[BEEF-vdW] WMnFeAl (F4̄3m): DOS near EF (about ±0.2 eV) = 0.215 states/eV per atom, average electron speed at the Fermi level = 2.132 10⁵ m/s, G_VRH = 144.1 GPa, aggregate Young's modulus Y (VRH) = 361.0 GPa, c11 = 427.2 GPa, c12 = 151.2 GPa
[PBEsol] Ag₅InF₈ (I4̄): E_f = -1.32 eV/atom
[PBEsol] Ga3AlPAs3 (Pmm2): cell volume per atom = 22.1 Å3/atom
[HSE06] Cs₂ZnF₄ (I4/mmm): lowest optical phonon frequency at Γ (imaginary shown as negative) = 60.02 cm⁻¹
[LDA] ZrV₂S₃Se₃ (P3m1): calculated band gap Eg = 0.00 eV
[WC] CaSb2S3O (Cm): calculated band gap Eg = 1.47 eV
[PBEsol] FeTaF6 (Fm-3m), +1% uniaxial strain along [001] (remark: without LO-TO splitting): top zone-centre optical mode = 577 cm⁻¹
[LDA] TaNbCSe₂ (P3m1): E_f = -0.88 eV/atom
[LAK] VPd3 (Pm-3m), +2.25% uniaxial strain along [111], other dimensions held (remark: not the ground state): calculated band gap Eg = 0.00 eV
[HSE06] Sc2GaN3 (I4/mmm), +1% biaxial strain in the (001) plane: calculated band gap Eg = 1.51 eV
[HSE06] MgZn₄Se₂STe₂ (Cm): cell volume per atom = 25.4 Å3/atom
[HSE06] La2ZrN3 (P-3m1): cell volume per atom = 15.6 Å3/atom
[r2SCAN] ordered In₀.₇₅Ga₀.₂₅As (P4̄m2), in the In₃GaSb₄ lattice (remark: without LO-TO splitting): top zone-centre optical mode = 193 cm⁻¹
[MACE-MPA-0 (machine-learned potential)] ordered Ga₀.₆₂₅In₀.₃₇₅P (P3m1): cell volume per atom = 23.1 Å3/atom
[r2SCAN] MgZrRuAg (P4mm), in the MgZrRuRh lattice: ab-plane electron-phonon resistivity at 300 K = 20.20 uOhm cm, 300 K lattice-scattering resistivity along c = 20.12 uOhm cm, λe-ph = 0.329, mean free path of electrons at 300 K = 7.559 nm
[EAM (force field)] PtAg3 (C2/m): bulk elastic modulus = 139 GPa
[r2SCAN] PbZnS₂ (Pmn2₁): cell volume per atom = 25.3 Å3/atom
[r2SCAN] CoB₂ (P6₃/mmc), in the RuB₂ lattice (remark: without LO-TO splitting): top zone-centre optical mode = 613 cm⁻¹
[PET-OMAD-S (machine-learned potential)] ordered Cd₀.₂₅Zn₀.₇₅O (R3m), external pressure of 3 GPa (remark: without LO-TO splitting): top zone-centre optical mode = 588 cm⁻¹
[PBEsol] TiVPd8 (P4/m) (remark: doubtful: two programs disagree under PBEsol): maximum local spin moment = 0.144 μ_B
[r²SCAN+rVV10+SOC] Nb₂Pd (P4/nmm), external pressure of 2 GPa: cell volume per atom = 16.7 Å3/atom
[PBEsol] Ta2Os (P-3m1): cell volume per atom = 16.2 Å3/atom
[r2SCAN] Ba2MnZn2As2O2 (I4/mmm), +1% biaxial strain in the (001) plane (remark: without LO-TO splitting): top zone-centre optical mode = 374 cm⁻¹
[PET-OMat-S+D3(BJ) (machine-learned potential)] Li₂YLuSeS₃ (Pm): cell volume per atom = 19.6 Å3/atom